We ran r2SCAN on HSE06 geometries on the C_B-V_B complex in BN (space group F-43m, no. 216) (charge -1, spin 1/2, about Cs symmetry, nucleus: B with 4 N at 1.52 to 1.59 Å, 1.52 Å from the atom with the most spin, mean of 2 alike) (remark: in a test radical the isotropic part was over 25% off the all-electron value) and found that its isotropic hyperfine parameter a for ¹¹B is -19.9 MHz and its axial part b of the boron-11 hyperfine tensor (where A∥ = a + 2b) is 2.66 MHz.
When the V_C-H_i complex in 4H-SiC (quasi-cubic C site, spin moment 0 μB in charge state +1 and 1 μB in charge state 0) is calculated with DD-r2SCAN + one-dimensional multiphonon theory with HSE06 coupling (remark: other routes probably dominate; such values missed their lab check badly, and real capture can be far faster), the σ_n (direct multiphonon, 300 K, q = +1) is 5.7e-19 cm² and the direct multiphonon-emission cross section for valence-band hole capture at 300 K, q = 0 is 4.9e-24 cm².
When a Ni_i center in cubic Y2O3 (space group Ia-3, no. 206) is calculated with HSE06 (remark: a lower state may be missing; this method missed its lab check on levels), the ZPL of the conduction-band-to-defect transition (initial charge state +2) is 2.84 eV, the lattice reorganization energy λ (e⁻ capture, initial q = +2) is 1.49 eV, the peak emission energy E_em for electron capture at charge +2 (if radiative) is 1.35 eV and the emission bandwidth at 300 K for electron capture by a center of charge +2 is 0.75 eV.
When the C_S-F_S complex in molybdenite (MoS2) (space group P63/mmc, no. 194) (2H polytype, at the measured lattice, charge -1, Cs symmetry, local vibrational mode: the highest of 4) is calculated with HSE06, the ν_harm is 747 1/cm.
When the reaction AlH3(N(CH3)3)* → AlH2(N(CH3)3)* + H* on Al-terminated Al3Ta(110) precovered with 3.6 N(CH3)2 per nm² (1.4 nm² cell) is calculated with optB88-vdW//rev-vdW-DF2 (remark: the same calculation in rev-vdW-DF2 missed its lab check on clean surfaces' barriers; an adsorbed state may be short-lived; the layer rearranges into a higher form than its reference, and a lower one may exist; only an estimate, as no saddle converged), the energy barrier for the surface reaction from the adsorbed initial state is 0.03 eV.
We ran HSE06 on r2SCAN geometries on an O atom (bonded to 3 Ga; 2.92 Å from the defect) at an O vacancy (charge 0; the missing O was bonded to 3 Ga; nearest metals Ga at 1.5 Å, Ga at 1.6 Å, Ga at 2.1 Å, Ga at 3.2 Å and Ga at 3.4 Å) in a-Ga2O3 (remark: such values missed their lab check; a learned potential made the glass; the sign means little, as η is near 1) and found that its electric quadrupole coupling constant C_Q of the O-17 nucleus is 3.95 MHz.
When an ordered substitutional alloy with S occupying 1/16 of the Mo sites in Mo (space group Im-3m, no. 229) (Mo15S (P4mm), uncharged cell, stretched in the [100] direction with all other strains free to relax) is calculated with r2SCAN (remark: the cell distorts with no load, and only one orientation of that was followed), the transverse strain ε_[010] under an applied tensile strain of 1% is -0.2 %, the transverse strain ε_[010] under an applied tensile strain of 2.5% is -0.6 %, the transverse strain ε_[010] under an applied tensile strain of 5% is -1.2 %, the transverse strain ε_[010] under an applied tensile strain of 7.5% is -1.7 %, the transverse strain ε_[010] under an applied tensile strain of 10% is -2.3 % and the transverse strain ε_[010] under an applied tensile strain of 12.5% is -2.9 %.
We ran CCSD(T) with measured sublimation enthalpies and rev-vdW-DF2's formation energy of the solid on the reaction Ru(Me-amd)2(CO)2(g) + AlH(CH3)2(g) → RuAl(s) + 3 C2H4(g) + 4 HCN(g) + 2 CO(g) + 9/2 H2(g) (Me-amd: N,N'-dimethylacetamidinate) and found that its ΔH_rxn(298 K) is 6.16 eV.
When an Al atom (bonded to 4 O at 1.72 to 1.93 Å; 2.7 Å from the defect's centre; 5.1 Å into the amorphous Al2O3 from the other interface) at an O vacancy (charge +2; 4.2 Å into the amorphous Al2O3 from the interface) in a stack of amorphous Al2O3 with an amorphous HfO2 overlayer is calculated with HSE06 ΔSCF (remark: atoms' shifts narrowly missed their lab check; one small model of the interface; includes a wider rearrangement of the stack; the frozen core made Al's shifts 12% off in test molecules), the ΔE_B(Al 2p) relative to the same atom in the defect-free system is 1.04 eV.
We ran r2SCAN on an O atom (bonded to 2 In, 1 Ga and 1 Zn; 3.08 Å from the defect) at an O vacancy with one H 2.3 Å away (charge -1; as H on metal; the missing O was bonded to 2 In and 1 Ga; the metals nearest to the vacant site are Ga at 1.4 Å, In at 1.8 Å, In at 2.2 Å, Ga at 3.3 Å and Zn at 3.5 Å) in InGaZnO4 quenched into the amorphous state at 3 K ps⁻¹ (remark: not checked against measurements; a learned potential made the glass; metals trap two of the electrons, and in HSE06 such forms are almost never as stable as charge +1; without the cell's charged background, about 0.2 eV higher per unit of positive charge; with the core hole its sign may differ) and found that its O 1s XPS binding energy shift (initial-state approximation) referenced to the mean of all O sites in the defect-free film is 0.10 eV and its initial-state O 1s core-level shift (CLS) from the same atom's binding energy in the pristine structure is -0.26 eV.
We ran LAK on r2SCAN geometries on an O atom (bonded to 4 In at 2.10 to 2.45 Å) in amorphous mixed oxide of indium, gallium and zinc in the atomic proportions 10:1:1 (quenched sample no. 6, free of defects) (remark: such values missed their lab check; a learned potential made the glass) and found that its electric quadrupole coupling constant C_Q of the O-17 nucleus is 2.36 MHz.
We ran PBEsol + defect scattering theory on the O_i-V_Al complex in Cu2Al3 (space group P-3m1, no. 164) (vacancy on Al Wyckoff site 2d) (remark: not checked against measurements; only metastable, as the same atoms are lower as a pair) and found that its Tr(Δρ_0)/(3c) (c → 0) is 28.6 μΩ cm per at.%.
When an O atom (bonded to 1 In and 2 Ga; 3.57 Å from the defect) at interstitial H (charge +1; as a hydroxyl; nearest metals In at 2.3 Å, In at 2.6 Å, In at 2.7 Å, In at 2.7 Å and Ga at 3.0 Å) in a-InGaO (In:Ga = 2:1) is calculated with HSE06 on r2SCAN geometries (remark: such values missed their lab check; a learned potential made the glass), the electric quadrupole coupling constant C_Q of the O-17 nucleus is 4.95 MHz.
When the reaction O-Mg(EtCp)* + O3 → O-Mg(EtCpO3)* (oxidant's insertion; following O-H* + Mg(EtCp)2 → O-Mg(EtCp)* + EtCpH; the grafted Mg is bonded to one O and one OH of the surface) on alpha-cristobalite SiO2 (101) surface, single silanol coverage 4.9 /nm² (slab model with a 1.63 nm² lateral cell) is calculated with transition-state theory on rev-vdW-DF2//r2SCAN+rVV10 (remark: not checked against measurements; one determinant describes ozone poorly), the log10 of the reaction rate per free site in s⁻¹ from the gas at 1 Torr and 100 °C is 2.2, the log10 of the reaction rate per free site in s⁻¹ from the gas at 1 Torr and 200 °C is 1.9, the log10 of the reaction rate per free site in s⁻¹ from the gas at 1 Torr and 300 °C is 1.8, the log10 of the reaction rate per free site in s⁻¹ from the gas at 1 Torr and 400 °C is 1.7, the log₁₀ of the first-order rate constant for reaction from the adsorbed state, in s⁻¹, at 100 °C is 5.9 and the log₁₀ of the first-order rate constant for reaction from the adsorbed state, in s⁻¹, at 200 °C is 7.0.
When Al(C2H5)F2 on the Al-terminated (100) surface of NiAl is calculated with rev-vdW-DF2, the nearest-neighbor distance from adsorbate Al to surface Al is 2.83 angstrom, the shortest F–Al bond length between adsorbate and surface is 1.83 angstrom, the Al-C bond length of the adsorbed species is 1.96 angstrom, the adsorbate C–C bond length is 1.54 angstrom and the Al-F bond length of the adsorbed species is 1.89 angstrom.
We ran r2SCAN on wurtzite GaN with Ca on 16.7% of the cation sites and Ti on 16.7% of the cation sites ((0001) film at +2% biaxial strain, one quasi-random Ga32Ca8Ti8N48 cell, uniform polarization reversal through the layered hexagonal structure) (remark: the same calculation in r2SCAN+rVV10 missed its lab check; real films switch at far lower fields) and found that its forward-switching intrinsic E_c, from the steepest gradient of the energy–polarization path is 23.8 MV/cm and its ideal coercive field from the steepest point of the switching energy profile, backward is 23.2 MV/cm.
We ran RPBE//r2SCAN+rVV10 on the reaction O-InMe2* + H2O2 → O-InMe(OMe)* + H2O (oxidant's insertion; following O-H* + InMe3 → O-InMe2* + CH4; the grafted In is bonded to one O and one OH of the surface) on hydroxylated bixbyite In2O3(111) surface with a bridging OH density of 3.4 nm⁻² (slab model with a 1.78 nm² lateral cell) (remark: not checked against measurements; a higher saddle may lie on the way; a lower path may exist; other bonds change too; the barrier may be largely the molecule's release from another site) and found that its activation energy from the adsorbed state is 1.32 eV, its relative energy of the transition state (zero = separated reactants) is 0.65 eV and its activation energy of the reverse step, largest rise from a minimum to a saddle is 3.68 eV.
We ran r2SCAN on HSE06 geometries on Ge on Zr's site next to La on Zr's site in monoclinic ZrO2 (space group P21/c) (charge 0, spin 1/2, about C1 symmetry, nucleus: Ge with 6 O at 1.87 to 2.03 Å, part of the defect, 2.92 Å from the atom with the most spin) (remark: a lower, rearranged state exists) and found that its ⁷³Ge quadrupolar coupling constant is 5.61 MHz and its atomic spin population (Voronoi partitioning) is -0.004 electrons.
When B1-phase AlN with Ca occupying 4.17% and Sn occupying 4.17% of cation sites (cell and ions relaxed to zero stress, single Al44Ca2Sn2N48 SQS cell) is calculated with PBEsol (remark: not checked against measurements), the unit-cell parameter a is 4.112 angstrom.
We ran RPBE//rev-vdW-DF2 on HCl adsorbed on Si-terminated CoSi2(111) precovered with 10.8 H per nm² (slab area 1.12 × 10⁻¹⁴ cm² per cell) (remark: the same calculation in rev-vdW-DF2 missed its lab check on clean surfaces) and found that its surface binding energy of the adsorbate, E_b (negative if bound) is 0.02 eV and its shift in adsorption energy vs. the clean surface (positive if weaker) is 0.02 eV.
We ran PBEsol on an adsorbed Ru monomer on S-modified Pt(111) (¼ ML S) (remark: the same calculation in r2SCAN+rVV10 missed its lab check on metal adatoms; the added element's arrangement is assumed) and found that its adsorption energy relative to the free atom (negative = bound) is -5.287 eV.
When CH3CH(CH3)NC(CH2)NCH(CH3)CH3 adsorbed on Al/Cu-terminated η2-CuAl(001) (axes b < c < a) is calculated with RPBE//rev-vdW-DF2 (remark: the same calculation in rev-vdW-DF2 missed its lab check), the E_form (ref. CH4(g), NH3(g), H2(g)) is 8.40 eV.
When a bilayer of GaSe-type Ga2SSe (Se-Ga-Ga-S from the bottom) on GaSe in AbbA BccB stacking (stacking sequence read from the bottom up, capital letters denote anions, lattice-matched by strain) is calculated with rev-vdW-DF2 (remark: not checked against measurements), the electrostatic potential step Δφ across the slab (vacuum above minus below) is -290.7 mV, the interlayer shear frequency ω_S in the rigid-layer model is 13.4 1/cm and the rigid-layer LBM frequency is 25.7 1/cm.
We ran r2SCAN-D4/SMD//B3LYP-D4 on the scission of the Si-N bond of Si(NHSiH3)2(NH2)-NH2 (a Si3N4 model cluster) by H2PO4⁻ in aqueous solution (associative pathway, 3 additional explicit waters, etchant concentration 1 mol/L) (remark: this method missed its lab check) and found that its free energy of the pre-reaction complex with respect to the isolated reactants at 25 °C is 12.9 kJ mol⁻¹, its Gibbs free energy of the first transition state (Si-O bond formation) relative to the separated reactants at 25 °C is 31.0 kJ mol⁻¹, its free-energy difference at 25 °C (first intermediate, an adduct, minus separated reactants) is -28.5 kJ mol⁻¹, its Gibbs free energy of the second intermediate (adduct) relative to the separated reactants at 25 °C is -25.8 kJ mol⁻¹, its G_rel of the 2nd TS (H transfer, 25 °C, reference: reactants at infinite separation) is -25.2 kJ mol⁻¹ and its Gibbs energy ΔG at 25 °C of the third intermediate (an adduct) referenced to infinitely separated reactants is -31.9 kJ mol⁻¹.
When Ni replacing Ti at the (131) twin boundary of C54-type TiSi2 (coverage of 1.37 solute atoms per nm², with c the longest axis and a the shortest) is calculated with r2SCAN + Landauer transport (remark: this method missed its lab check on pure metals' clean boundaries; may not be converged), the solute contribution to the specific grain boundary resistance is 0.17 fΩ m², the specific resistance is 2.11 fΩ m², the mean reflection coefficient for electrons is 56.8 % and the Landauer conductance divided by cross-sectional area is 0.2695 ×10¹⁵ S/m².
We ran scalar-relativistic Hartree-Fock on an isolated system of one neutral technetium atom and one neutral rhenium atom (zero of energy at infinitely separated atoms, lowest electronic state obtained) (remark: not checked against measurements; lacks spin-orbit coupling, which matters here) and found that its V(r = 1.8 Å) is 6.851 eV and its V(r = 2 Å) is 4.063 eV.
When Pt on In's site in zinc-blende InP (space group F-43m) (charge +1, spin 1, about Cs symmetry, nucleus: P with 1 Pt at 2.36 Å and 3 In at 2.60 to 2.61 Å, 2.36 Å from the atom with the most spin) is calculated with r2SCAN on HSE06 geometries (remark: the ground state is unsure), the atomic spin population (Voronoi partitioning) is 0.259 electrons.
We ran ωB97M-V without VV10//ωB97X-D3(BJ) on gaseous Sn(Me-amd)2 (name: bis(N,N'-dimethylacetamidinato)tin) (remark: not checked against measurements) and found that its mean electronic polarisability at zero frequency is 26.3 Å³.
When three-coordinated Si defect (2 × Si, 1 × O neighbors) near the interface of Si(001) with Al2O3 (0.6 Å into the Si from interface 2, the lower (001) face of Si against Al2O3, total charge 0, reaction: Si• + HCl → Si-Cl + H) is calculated with r2SCAN+rVV10 (remark: one path at one site in one model; the released atom ends up bonded, not free; an end point may not be fully relaxed; more than one step, with one saddle converged; not checked against measurements), the energy at the top of the minimum-energy path relative to the unreacted neutral dangling bond and isolated HCl is 0.51 eV.
We ran ωB97M-V without VV10//ωB97X-D3(BJ) on gaseous WCl5(NHtBu) (name: (tert-butylamido)pentachlorotungsten) and found that its dipole moment is 5.42 D.
We ran HSE06 ΔSCF on r2SCAN geometries on an O atom (neighbours Zn at 2.01 Å (which has 4 O), Zn at 2.01 Å (5 O), In at 2.14 Å (6 O), In at 2.22 Å (6 O); 3.49 Å from the defect) at an O vacancy holding one H (charge +1; as H on metal; the missing O was bonded to 2 In and 2 Zn; nearest metals Zn at 1.9 Å, In at 2.1 Å, In at 2.2 Å, Zn at 2.7 Å and Zn at 3.4 Å) in a-InZnO (In:Zn = 1:2) (remark: not checked against measurements; a learned potential made the glass; includes a lasting rearrangement of the glass; without the cell's charged background, about 0.2 eV higher per unit of positive charge) and found that its O 1s core-level shift (CLS) from the mean O binding energy in the pristine film is -0.24 eV.
We ran DD-PBE0 on HSE06 geometries on Be on Al's site next to a vacancy of N in wurtzite AlN (space group P63mc) (charge +1, spin 1/2, about Cs symmetry, nucleus: Al with 4 N at 1.88 to 1.91 Å, 3.0 Å from the atom with the most spin, mean of 2 alike) (remark: the isotropic part lacks core polarization) and found that its ²⁷Al Fermi contact coupling A_iso is 10.2 MHz and its ²⁷Al anisotropic hyperfine constant b (A∥ = a + 2b) is 0.84 MHz.